DFT results

In4Sn4BiSb3 [Cm]
functional: PET-MAD-S 1.6 (machine-learned potential)
volume: 30.1 Å³ per atom

InRu2P [Cmcm]
functional: r2SCAN meta-GGA
volume: 15.3 Å³ per atom